Simulation summary

Q: What does r2SCAN give for As replacing N (As_N) in orthorhombic MgHf3N (No. 63) (doped with 16.7% arsenic)?
A: The length of lattice vector a is 3.358 Å, the unit-cell edge length b is 11.77 Å, the lattice parameter c is 9.364 Å, the average distance from the impurity site to the 6 nearest atoms is 2.538 Å and the volume change per atom is 4.256 %.